DFT results

At the HSE06+D3(BJ) level, ZrSeTe (space group P63mc) (remark: doubtful) shows a computed lowest direct band-gap energy E_dir of 0.948 eV. According to HSE, Zn2SrK2S4 (space group C2/m) has a computed lowest direct band-gap energy E_dir of 3.259 eV. At the r²SCAN level, the (110) surface of BaAs2Te2Se6 (space group P-1) (4.3 Å film) shows a computed lowest direct band-gap energy E_dir of 1.429 eV. According to HSE, a (010)-oriented surface of gallium monoxide (space group Immm) (9.9 Å thick film) has a computed lowest direct band-gap energy E_dir of 3.154 eV.